{"compound": "chalcopyrite CuInSe2", "space_group": "I-42d", "system": "Ta substituting for In, 1 in 8", "method": "DFT-PBEsol", "remark": "doubtful: the moment doesn't fit the electron count, so bands are partly filled on this k-mesh", "cell spin magnetic moment [μB]": 1.778, "maximum atom-resolved spin moment [μB]": 0.837}
{"compound": "trigonal Mg6Ag2Ga", "space_group": "P-3m1", "system": "neutral V_Ag, 36-atom simulation cell, with respect to the elemental phases", "method": "LAK", "remark": "doubtful: it includes the strain energy of another functional's geometry", "E_form [eV]": 0.7}
{"compound": "orthorhombic CaMg3O4", "space_group": "Pmmm", "method": "HSEsol", "calculated largest energy gap near the Fermi level [eV]": 5.672, "calculated highest occupied to lowest unoccupied eigenvalue gap [eV]": 5.672}
{"compound": "(11-20) rhombohedral ordered CdS0.2Se0.2Te0.6 surface", "space_group": "R3m", "system": "6.7 Å thin film", "method": "DFT-r2SCAN", "electron affinity χ [eV]": 3.8}